Formula & System & Functional & Remark & ¹¹⁵In nuclear quadrupole coupling constant (C_Q) [MHz] & η (EFG) \\
\hline
amorphous InGaZnO4 & In atom (bonded to 5 O; 2.79 Å from the defect) at interstitial H (charge +1; as a hydroxyl; nearest metals Ga at 2.3 Å, In at 2.7 Å, In at 2.8 Å, Ga at 2.8 Å and In at 3.0 Å) & r2SCAN & such values missed their lab check, which had only other elements; a learned potential made the glass & -136 & 0.35 \\